First-principles data

TM run on TiNiSi2, slab cut parallel to the (100) plane, about 11 Å thick (on the ordered crystal's own axes) finished: density of electronic states g(E) within roughly 0.2 eV on either side of the Fermi level = 0.754 states/eV per atom
OFR2 run on Ir5Rh4 [Immm] finished: density of electronic states g(E) within roughly 0.2 eV on either side of the Fermi level = 1.066 states/eV per atom
TM run on monoclinic CrIrNi [P21/m], (010) facet, 4.2 Å film (remark: doubtful: it includes the strain energy of another functional's geometry) finished: E_surf = 2.91 J/m²
r²SCAN run on rhombohedral Sc4AgIn2Ga [R-3m] finished: a-axis length = 4.912 Å, lattice parameter c = 24.06 Å, crystallographic density Dx = 5.817 g/cm3, average nearest-neighbor distance ⟨dNN⟩ = 2.970 Å, separation of the closest pair of atoms = 2.943 Å